[HSE06 ΔSCF on r2SCAN+rVV10 geometries] bare β-Si3N4 (10-10) surface, surface Si atom (bonded to 3 N, and to O of the adsorbate; 0.4 Å above the adsorbate-free surface's top heavy atom; one of 2 alike) beside intact adsorbed O3, θ = 0.76 nm⁻² (remark: its lab check passed, but had no case like this; a bond of the surface opens): Si 2p3/2 core ionization energy (relative to the vacuum level of the surface with no adsorbate, calibrated using one experimental peak) = 107.81 eV, ΔBE(Si 2p3/2) vs. the substrate peak = 0.37 eV
[PBEsol ΔSCF on r2SCAN+rVV10 geometries] adsorbate-free Si(100) with buckled Si-Si dimers in a p(2×2) arrangement, surface Si atom (bonded to 3 Si, and to N of the adsorbate; 0.3 Å below the adsorbate-free surface's top heavy atom) beside intact adsorbed SiH2(NHtBu)2, θ = 0.42 nm⁻² (remark: its lab check passed, but had no case like this; at best metastable, as a reacted form is lower): Si 2p3/2 core ionization energy (relative to the vacuum level of the surface with no adsorbate, calibrated using one experimental peak) = 105.05 eV, ΔBE(Si 2p3/2) vs. the substrate peak = 0.71 eV
[HSE06 ΔSCF on r2SCAN+rVV10 geometries] adsorbate-free (100) surface of Si0.5Ge0.5 with p(2×2)-ordered tilted dimers, surface Si atom (bonded to 2 Si and Ge, and to N of the adsorbate; 0.6 Å below the adsorbate-free surface's top heavy atom) beside intact adsorbed Hf(NMe2)4, θ = 0.82 nm⁻² (remark: its lab check passed, but had no case like this; one random arrangement of the alloy; a bond of the surface opens): Si 2p3/2 core ionization energy (relative to the vacuum level of the surface with no adsorbate, calibrated using one experimental peak) = 104.72 eV, ΔBE(Si 2p3/2) vs. the substrate peak = 0.50 eV